DFT results

Ag3 Au1 In2 [No. 6] by r2SCAN+rVV10 => ΔHf -0.07 eV per atom
Be4 O1 Te3 [No. 215] by DFT (PBEsol) => volume per atom 17.3 Å³ per atom
Ba3 Ca1 Ge4 Zn4 [No. 12] by DFT (PBEsol) => near-Fermi-level density of states (DOS, window half-width ≈ 0.4 eV) 0.352 states/eV per atom, arithmetic mean of the Voigt and Reuss shear moduli 31.21 GPa, E_Hill 76.93 GPa, maximum phonon frequency at Γ (simulation cell) 213.8 1/cm, mixing energy relative to BaZnGe and CaZnGe in the P63/mmc structure 16.00 meV per atom, νH 0.232
C1 Sb1 Sc2 [No. 194] by MS1 => calculated VBM–CBM gap 0.00 eV
As2 Ga1 In3 N2 [No. 35] by DFT (PBEsol) (remark: without LO-TO splitting) => maximum zone-center phonon frequency (no LO-TO splitting) 459 1/cm
Cd1 O2 Sr2 Te2 Zn1 [No. 8] by r2SCAN meta-GGA => volume per atom 25.0 Å³ per atom
BaZn3In [I4mm] by r2SCAN+SOC => ΔHf -0.28 eV per atom
ordered Ba0.75Sr0.25 [No. 65] by HSE06 hybrid DFT => ΔHf 0.01 eV per atom